Computed values

| Crystal | Space group | Case | Functional | Result |
|---|---|---|---|---|
| tetragonal BaAl2Sn2 | P4/nmm, no. 129 | neutral barium vacancy (V_{Ba}), 30-atom cell | optB88-vdW | DOS near EF (about ±0.4 eV) 0.345 states/eV per atom |
| monoclinic Hg3Zn5S4Te4 | Pm, no. 6 | neutral mercury vacancy (V_{Hg}) (next to 4 S), 32-atom cell, from the pure elements | SevenNet-0+D3(BJ) (machine-learned potential) | defect formation energy 1.2 eV |